Simulation summary

Within r²SCAN, a self-supporting film (orientation (110), thickness 0.99 nm) of CuAl₂ (No. 140) (9 atomic planes thick, aluminum outermost on each side, initially 1.35 Å from the aluminum plane beneath, conduction along [1-1-1] at 300 K) (remark: not checked against measurements) is found to have a ballistic electrical conductance per unit width with a rigid -0.2 eV shift of the Fermi level of 12.5 G₀/nm, a ballistic electrical conductance per unit width with a rigid -0.1 eV shift of the Fermi level of 11.7 G₀/nm, a ballistic electrical conductance per unit width with a rigid +0.1 eV shift of the Fermi level of 12.3 G₀/nm and a ballistic electrical conductance per unit width with a rigid +0.2 eV shift of the Fermi level of 11.1 G₀/nm.

Within HSE06, W_Hf in monoclinic HfO₂ (No. 14) (net spin moment: 2 μB for charge -2, 1 μB for charge -3, metastable defect configuration for charge -3) (remark: one charge is never the lowest (negative U); the same atoms are lower as another defect; one charge would lose its carrier to a band) is found to have a mass-weighted atomic displacement between the relaxed -2 and -3 charge states of 3.47 amu^½ Å and a maximum displacement of any atom between the q = -2 and q = -3 geometries of 0.23 Å.